DFT results

Formula & Symmetry & Method & Atomic volume [Å³/atom] \\
\hline
Zn12AgMg16 & Cm, monoclinic & r²SCAN & 18.0 \\
Cu4InGe & F-43m & r²SCAN & 14.2 \\